r²SCAN run on Ta2NbFe3 [P4/mmm] finished: N(EF) with SOC = 0.67 per eV per atom, binding energy per atom relative to free atoms (SOC included) = 5.89 eV atom⁻¹
r²SCAN run on ScHf2Ru3 [P4/mmm] finished: unscreened Drude plasma energy = 5.42 eV, minimum Drude plasma frequency over polarization directions = 5.30 eV, lowest bulk plasmon energy = 12.37 eV, solar absorptance of an opaque sample = 47 %, visible transmittance T_vis at a film thickness of 10 nm = 24 %, width of the hyperbolic region = 0.00 eV
r²SCAN run on tetragonal Ti₂IrPtCu₂In₂ [P4̄m2] finished: real part of the relative permittivity at 633 nm = 1.2, ε2 at 633 nm = 24
HSE run on monoclinic TlAlBr₄ (thallium aluminum bromide) [P2/c] finished: theoretical bandgap energy = 5.0 eV
r²SCAN run on tetragonal EuTa₂O₆ (europium tantalum oxide) [P4/mmm] finished: largest sphere-integrated spin magnetic moment = 6.66 Bohr magnetons
r²SCAN+U shifted to the HSE06 gap run on rhombohedral Sr₂Fe₃Sb(PO₄)₆ [R3] finished: refractive index extrapolated to infinite wavelength = 1.73, optical dielectric constant = 2.99, 589 nm refractive index = 1.76, double refraction at long wavelengths = 0.030, Δn at 589 nm = 0.031, Abbe number = 30
r²SCAN+U run on Ba2CoWO6 [Fm-3m] finished: elastic tensor component C11 = 202 GPa, elastic tensor component C12 = 111 GPa, elastic tensor component C44 = 88.8 GPa
r²SCAN+rVV10 run on monoclinic KSnCl₂F [P2₁/m] finished: theoretical direct band gap with SOC = 3.68 eV